Calculated properties

Compound & Case & Method & Remark & ¹⁷O C_Q [MHz] & Quadrupolar asymmetry parameter ηQ \\
\hline
amorphous oxide with a metal composition of In:Ga:Zn = 3:1:1 & O atom (bonded to 4 In; 2.76 Å from the defect) at interstitial H (charge -1; as H on metal; nearest metals In at 1.9 Å, In at 2.1 Å, In at 2.9 Å, In at 3.2 Å and In at 3.7 Å) & DFT-r2SCAN & such values missed their lab check; a learned potential made the glass; usually not the lowest form at this charge; includes a lasting rearrangement of the glass & -2.03 & 0.69 \\